First-principles data

formula, space group, case, functional, work function [eV]
hexagonal La₃Ir₂PtSn₃(10-10) surface, "P-62m, hexagonal", film 6.5 angstroms in thickness, DFT-PBEsol, 2.64